DFT results

adsorbate-free Cu(100), surface Cu atom (bonded to 8 Cu, and to N of the adsorbate; 0.1 Å above the adsorbate-free surface's top heavy atom) beside intact adsorbed NH3, coverage 0.99 per nm² | r2SCAN+rVV10 | shortest Cu–Cu bond length 2.56 Å | upper end of the Cu–Cu bond-length range 2.57 Å | copper–nitrogen bond distance to the adsorbate 2.07 Å